DFT results

a-Si3N4 with F and NH (rearranged structure), one impact of a neutral 5 eV H atom, incident along the normal, aimed at a point 0.1 Å from the highest Si atom, on a line that passes 0.69 Å from F 0.6 Å above the top and 0.10 Å from Si 0.8 Å below the top, slab at 0 K, depths below the host's highest atom, negative above it
functional: r2SCAN molecular dynamics
remark: one trajectory, not a mean; a learned potential made the glass
depth of the impinging particle after 54.1 fs of simulation time: -2.90 angstrom

(100)-oriented Si slab with a 2×1 reconstruction and every dimer atom singly terminated by Cl, one impact of a neutral 25 eV H atom, incident along the normal, aimed at a point 0.1 Å from the highest Si atom, on a line that passes 0.75 Å from Cl 1.9 Å above the top and 0.10 Å from Si at the top, slab at 0 K, at the moment of the greatest force on the projectile
functional: r2SCAN molecular dynamics
remark: the slab is thin for this impact; one trajectory, not a mean
projectile depth d below the host's uppermost atom (d < 0 above it): -0.12 angstrom

initially bare monoclinic HfO2(-111), after adding 5.3 HF per nm², one impact of a neutral 25 eV Ar atom, incident along the normal, on a line that passes 1.68 Å from H 0.8 Å below the top and 1.51 Å from O 1.7 Å below the top, slab at 0 K, depths below the host's highest atom, negative above it
functional: r2SCAN molecular dynamics
remark: one trajectory, not a mean
depth of the impinging particle after 1.2 fs of simulation time: -1.89 angstrom
depth of the impinging particle after 7.1 fs of simulation time: -1.24 angstrom
depth of the impinging particle after 13 fs of simulation time: -0.59 angstrom
depth of the impinging particle after 18.9 fs of simulation time: 0.06 angstrom
depth of the impinging particle after 26.2 fs of simulation time: 0.77 angstrom
depth of the impinging particle after 31.7 fs of simulation time: 1.05 angstrom

unterminated α-Al2O3(0001), one impact of a neutral 50 eV Ar atom, incident along the normal, aimed at a point 0.1 Å from the highest Al atom, on a line that passes 0.10 Å from Al at the top and 1.61 Å from O 0.1 Å below the top, slab at 0 K, depths below the host's highest atom, negative above it
functional: r2SCAN molecular dynamics
remark: one trajectory, not a mean
depth of the impinging particle after 52.3 fs of simulation time: -1.15 angstrom
depth of the impinging particle after 75.3 fs of simulation time: -1.79 angstrom
depth of the impinging particle after 94.5 fs of simulation time: -2.44 angstrom
depth of the impinging particle after 112.3 fs of simulation time: -3.05 angstrom
depth of the impinging particle after 129.6 fs of simulation time: -3.65 angstrom

amorphous SiO2 with 4.1 nm⁻² Si-CH3, one impact of a neutral 25 eV Kr atom, incident along the normal, aimed at a point 0.1 Å from the highest Si atom, on a line that passes 1.28 Å from H 1.7 Å above the top and 1.40 Å from C 0.8 Å above the top, slab at 0 K, depths below the host's highest atom, negative above it
functional: r2SCAN molecular dynamics
remark: one trajectory, not a mean; a learned potential made the glass
depth of the impinging particle after 50.8 fs of simulation time: -1.14 angstrom
depth of the impinging particle after 82.3 fs of simulation time: -0.77 angstrom
depth of the impinging particle after 163.6 fs of simulation time: -1.57 angstrom
depth of the impinging particle after 199.9 fs of simulation time: -2.13 angstrom
depth of the impinging particle after 234.9 fs of simulation time: -2.69 angstrom
depth of the impinging particle after 302.2 fs of simulation time: -3.80 angstrom